orthorhombic Sc2TiN3 [Immm, no. 71] by DFT (r2SCAN) => volume 10.6 Å³/atom
tetragonal Th4AlGe(110) [I422, no. 97] by RPBE (remark: on the second side of (110)) => barrier to splitting gaseous N2 in RPBE 0.00 eV